α-cristobalite SiO2(101) surface with 4.9 single silanol groups per nm², band of the Si-O stretch of OH bonded to Si (mixed with the bend of OH bonded to Si; motion of the slab's own bonds; the higher in wavenumber of 2 such; 2 modes per cell) at the reacting site before the step O-SiMe3* + AlMe2(OiPr) → O-AlMe(OiPr)* + SiMe4 (earlier: SiMe3(NMe2) binds at O-H and loses NMe2 as HNMe2), 1.6 nm² supercell by r2SCAN+rVV10 (remark: such values missed their lab check in r2SCAN+rVV10) => intensity-weighted mean harmonic frequency 970 cm⁻¹
zinc-blende SiGe, complex formed by oxygen at an interstitial site and oxygen at an interstitial site, an ordered alloy, charge 0, Cs symmetry, local vibrational mode: the 2nd highest of 7, mainly a stretch of Si-O by r2SCAN => harmonic vibrational frequency 945 cm⁻¹, harmonic frequency calculated in the 64-atom host supercell with one k-point 939 cm⁻¹, ω_harm (¹⁸O substituted for ¹⁶O at both defect O atoms) 904 cm⁻¹, harmonic frequency with one ²⁸Si atom 1.61 Å from the defect's O replaced by ³⁰Si 937 cm⁻¹
clean InAs(110), band of the antisymmetric C-H stretch of CH3 bonded to Si (6 modes per cell) at the reacting site after the step SiMe3(NMe2) → SiMe3* + NMe2*, 1.6 nm² supercell by rev-vdW-DF2 (remark: the product may have lower forms) => intensity-weighted mean harmonic frequency 2997 cm⁻¹
(110)-oriented silicon with hydrogen surface termination outside the reaction site, gain peak (mostly the antisymmetric deformation of CH3 bonded to Si) in the infrared difference spectrum (after less before, reacting groups only, field normal to the surface, 20 cm-1 line width) of the step SiH3CH3(g) → SiH3* + CH3* (at two bonded surface atoms (bare Si and bare Si)), 1.3 nm² supercell by r2SCAN+rVV10 (remark: the product may have lower forms) => harmonic frequency 1432 cm⁻¹
hydroxylated α-Al2O3(0001) slab bearing 15.3 bridging OH per square nanometer of surface, band of the bend of OH bonded to two Al and Hf (the higher in wavenumber of 2 such; 2 modes per cell) at the reacting site before the step O-H* + O-Hf(OH)3* → (O)2Hf(OH)2* + H2O (earlier: HfCl4 binds at O-H and loses Cl as HCl, then H2O replaces the grafted group's Cl with OH, releasing HCl (three times)), 1.4 nm² supercell by PBEsol (remark: such values missed their lab check in r2SCAN+rVV10) => intensity-weighted mean harmonic frequency 1069 cm⁻¹
uncovered (0001) face of ruthenium, band of the skeletal bend at Si bonded to three F and two Ru (mixed with the Ru-F stretch of F bonded to Ru and Si; the lower in wavenumber of 2 such; one mode per cell) at the reacting site before the step F* + SiF3* → SiF4 (earlier: SiF4 dissociates at its bond to F), 1.0 nm² supercell by PBEsol (remark: such values missed their lab check in r2SCAN+rVV10) => harmonic frequency 296 cm⁻¹
2H-MoS2 (P63/mmc), complex formed by a phosphorus-on-sulfur substitution and an oxygen-on-sulfur substitution, 2H polytype, at the measured lattice, charge -1, C3v symmetry, local vibrational mode: the highest of 3 by RPBE => harmonic vibrational frequency 532 cm⁻¹
uncovered (111) face of copper, band of the symmetric Cu-O stretch of O bonded to three Cu (mixed with the antisymmetric Ru-O stretch of O bonded to three Cu and Ru; one mode per cell) at the reacting site after the step RuO4 → RuO3* + O*, 0.9 nm² supercell by rev-vdW-DF2 (remark: such values missed their lab check in r2SCAN+rVV10; the product may have lower forms) => harmonic frequency 512 cm⁻¹
Ge(100)-(2×1) surface made up of H–Ge–Ge–SH dimers with all SH groups on one side of the row, band of the antisymmetric C-H stretch of CH3 bonded to N (the higher in wavenumber of 2 such; 3 modes per cell) at the reacting site after the step S-H* + Hf(NMe2)4 → S-Hf(NMe2)3* + HNMe2, 1.3 nm² supercell by rev-vdW-DF2 (remark: the product may have lower forms) => intensity-weighted mean harmonic frequency 3004 cm⁻¹
monoclinic ZrO2 (P21/c), complex formed by a native oxygen interstitial and a silicon-on-zirconium substitution, charge -2, at a 3-fold site of O, C1 symmetry, local vibrational mode: the highest of 3, mainly a stretch of O-Si by r2SCAN (remark: its lab check passed, but had no case like this) => harmonic vibrational frequency 966 cm⁻¹, harmonic frequency calculated in the 72-atom host supercell with one k-point 991 cm⁻¹, harmonic LVM frequency ω with ³⁰Si instead of ²⁸Si as the defect Si atom 960 cm⁻¹, harmonic LVM frequency with one ¹⁶O located 1.63 Å from the defect Si replaced by ¹⁸O 934 cm⁻¹
uncovered (111) face of iridium, band of the rock of GeH3 bonded to Ir (mixed with the bend of IrH bonded to 9 Ir; 2 modes per cell) at the reacting site after the step GeH4 → GeH3* + H*, 1.0 nm² supercell by r2SCAN+rVV10 (remark: such values missed their lab check in r2SCAN+rVV10; the product may have lower forms) => intensity-weighted mean harmonic frequency 466 cm⁻¹, ω_harm (D in place of H) 335 cm⁻¹
(0001) surface of β-Si3N4 bearing 6.0 NH2 and 6.0 NH per square nanometer, band of the antisymmetric Si-N stretch of NH2 bonded to two Si (one mode per cell) at the reacting site before the step N-MoF5* + N2H4 → N-MoF4(NHNH2)* + HF (earlier: MoF6 binds at N-H and loses F as HF; one surface proton had also moved), 1.5 nm² supercell by rev-vdW-DF2 (remark: such values missed their lab check in r2SCAN+rVV10; less sure, as it couples to atoms that were held) => harmonic frequency 715 cm⁻¹